First-principles data

Formula & Case & Functional & Remark & Result \\
\hline
bare C54-TiSi2(001) & reaction AcOH → C2H3O2* + H* (by C-H scission; AcOH = acetic acid), 1.57 nm² cell & r2SCAN+rVV10 & not checked against measurements; other bonds change too; the slab has a lower form & ΔE$_r$ for forming the adsorbed products from the non-interacting reactants -0.92 eV \\
C$_2$H$_6$_ad → C$_2$H$_5$_ad + H_ad on PtSi (011) (Si-terminated, axes b < a < c) & - & RPBE//rev-vdW-DF2 & not checked against measurements & reaction energy at infinite separation of the adsorbed species -0.91 eV \\
reaction Ni(EtCp)* → Ni* + (EtCp)* on Ni/Si-terminated NiSi(111) & - & rev-vdW-DF2 & this method puts whole depositions too far uphill & reaction energy at infinite separation of the adsorbed species -0.30 eV \\
clean (111) facet of Pt & reaction Hf(NMe2)4 → C8H23HfN4* + H* (by C-H scission; Hf(NMe2)4 = tetrakis(dimethylamido)hafnium) at a full inhibitor layer of (dimethylamino)trimethylsilane (bound by SiMe3(NMe2) → SiC5H14N* + ½ H2; 1.8 per nm²), 1.67 nm² supercell & optB88-vdW//r2SCAN+rVV10 & not checked against measurements & ΔE$_r$ for forming the adsorbed products from the non-interacting reactants -0.20 eV \\
cleavage of oxygen from surface-bound OSiO, with SiO and O both staying adsorbed, on CoSi$_2$(111) terminated by silicon & - & RPBE//rev-vdW-DF2 & not checked against measurements & reaction energy at infinite separation of the adsorbed species 1.19 eV \\
reaction Ti(CH3CH(CH3)O)N* → TiN* + CH3CH(CH3)O* on N/Ti-terminated TiN(100) & - & optB88-vdW//rev-vdW-DF2 & this method puts whole depositions too far uphill & reaction energy at infinite separation of the adsorbed species 1.17 eV \\
clean (0001) facet of Ru & reaction [C4H10O3P]* + MoCl5 → Cl* + [C4H10O3P]MoCl4* at a full inhibitor layer of butylphosphonic acid (bound by BuPO3H2 → PC4H10O3* + ½ H2; 5.7 per nm²), less one molecule per cell,, 1.57 nm² supercell & optB88-vdW//r2SCAN+rVV10 & not checked against measurements; includes a rearrangement of the surface; other bonds change too; the reference layer relaxed to a lower form & ΔE$_r$ for forming the adsorbed products from the non-interacting reactants -3.06 eV \\
a-SiO$_2$ with a free-OH surface coverage of 1.4 groups/nm² & etch step (*O)3SiF + HF(g) + H2O(g) → (*O)2SiF2 + *OH + H2O(g) (HF breaking the Si-O back bond, with H2O as the proton's relay), attack on the 1.66 Å bond of the Si with pre-reaction bonds to F (1.58 Å) and O (1.62, 1.64, 1.66 Å), in a cell of 1.45 nm² & HSE06-D3(BJ)//r2SCAN+rVV10 with a ωB97M-V cluster correction & not checked against measurements; one patch of a glass that a learned potential made; one site of one small amorphous model; other bonds change too; the surface is metastable, as it has a lower form & energy of the separated products relative to the separated reactants -1.89 eV; E$_{des}$ of the gaseous product 0.47 eV \\
Al(CH$_3$)$_2$F* → Al(CH$_3$)$_2$* + F* on Al/Rh-terminated RhAl(110) & - & RPBE//rev-vdW-DF2 & this method puts whole depositions too far uphill & reaction energy at infinite separation of the adsorbed species 0.71 eV \\
reaction Ta(N(CH3)2)2(NH3)* → Ta(N(CH3)2)2* + NH3* on N-terminated ε-TaN(10-11) & - & RPBE//rev-vdW-DF2 & this method puts whole depositions too far uphill & reaction energy at infinite separation of the adsorbed species -0.95 eV \\
W(110) at a terrace loading of 5.3 Cl/nm² & etch step *WCl3 + *Cl → WCl4(g) (the W is an adatom, and takes Cl from the terrace), 1.13 nm² surface cell & r2SCAN+rVV10 & not checked against measurements; the open-shell product is less sure & reaction energy to the separated products 5.21 eV; energy to desorb the gaseous product 4.72 eV \\
formation of CNH$_2$* and H* from adsorbed CHNH$_2$ on (010)-oriented ScSi with Sc/Si surface termination (Miller indices for c < a < b) & - & optB88-vdW//rev-vdW-DF2 & not checked against measurements; the program warned about an electronic state & reaction energy at infinite separation of the adsorbed species -0.08 eV \\